formula; space group; case; functional; remark; result
Co8 Pd1; I4/mmm; +3% biaxial strain in the (001) plane, other dimensions held; DFT (PBEsol); without LO-TO splitting; top optical phonon 251 cm⁻¹
Lu1 Nb1 Se4; C2/c; -; rev-vdW-DF2; -; energy of formation -1.06 eV per atom
Au1 Hf1 Pt2; I4/mmm; +1% biaxial strain in the (001) plane, other dimensions held; DFT (PBEsol); without LO-TO splitting; top optical phonon 144 cm⁻¹
SnPt3S6Se2; P3m1; -; MACE-MPA-0+D3(BJ) (machine-learned potential); -; "elastic constant C44 13.24 GPa; Poisson's ratio (Hill average) 0.304"
Cd1 Hg1 S4 Zn2; R3m; -1.5% uniaxial strain along [11-20]; DFT (PBEsol); -; lowest optical phonon at the zone centre (negative if imaginary) 26.24 cm⁻¹
Ag1 Al1 Ca1 Te3; P1; -; DFT (r2SCAN); -; volume 31.6 Å³ per atom
Cd2 Mg2 S1 Te3; Cm; -; TM; -; energy of formation -0.67 eV per atom
Sr2Ca2SiGeO8; C2; -; rigid-ion Morse (force field); -; bulk modulus 81 GPa
MgTiN2; R-3m; at 4.5 GPa; revTPSS; -; volume 9.7 Å³ per atom
Cd2 Hg1 Te4 Zn1; P3m1; -; BLYP; -; volume 37.4 Å³ per atom
As1 In7 N2 P4; R3m; -2.25% uniaxial strain along [11-20]; PET-MAD-S 1.6 (machine-learned potential); -; volume 22.7 Å³ per atom
La1 Na1 O1 Se1; P4/nmm; -; r2SCAN+D3(BJ); without LO-TO splitting; top optical phonon 463 cm⁻¹
Au1 P1 S2; Pm; +2% biaxial strain in the (100) plane; rVV10; -; lowest optical phonon at the zone centre (negative if imaginary) 80.73 cm⁻¹
Cu1 Li2 Rh3 S6; R-3; -; PBEsol0; doubtful: the cell and its end members may not have kept one structure; energy of mixing from LiRhS2 and CuRhS2 in the P-3m1 structure 0.242 meV/atom
Al1 Cu2 Ga1 Zr2; P-6m2; on the lattice of Zr2Pt2GaAl; HISS; -; density of states within about 0.2 eV of the Fermi level 0.576 states/eV per atom
Mg1 Pt2 Sc2; Immm; -; PET-OMat-S (machine-learned potential); -; "shear modulus (Hill average) 34.32 GPa; Young's modulus (Hill average) 93.22 GPa; Poisson's ratio (Hill average) 0.358; longitudinal speed of sound in a polycrystal 4.208 km/s; transverse speed of sound in a polycrystal 1.979 km/s; elastic Debye temperature 248.0 K"
Li1 Na1 Se2; P-6m2; -; DFT-LDA; without LO-TO splitting; top optical phonon 246 cm⁻¹
Pb3 S1 Se1 Te2 Zn1; Pm; -; HSE03; -; energy of mixing from Pb3ZnSTe3 and Pb3ZnSSe3 in the Amm2 structure 11.18 meV/atom
Ga1 H4 In1 Na2; Amm2; +2.4% uniaxial strain along [001]; hybrid DFT (HSE06); without LO-TO splitting; top optical phonon 1639 cm⁻¹
Cd2 Hg2 Mg1 Te5; I-4m2; -; DFT (r2SCAN); -; volume 35.1 Å³ per atom
CsBe4P3; P4/mmm; -; DFT (r2SCAN); -; lowest optical phonon at the zone centre (negative if imaginary) 72.43 cm⁻¹
Hg1 S5 Zn4; R3m; -; DD-RSH-CAM; -; calculated smallest direct gap 2.386 eV
Li2CuSn; F-43m; -; DFT-LDA; doubtful: it includes the strain energy of another functional's geometry; energy of formation -0.37 eV per atom
Br1 Cl5 Ge2 Sr1; Cm; -; DFT (r2SCAN); doubtful: it includes the strain energy of another functional's geometry; energy of mixing from SrGe2Br6 and SrGe2Cl6 in the C2/m structure -14.87 meV/atom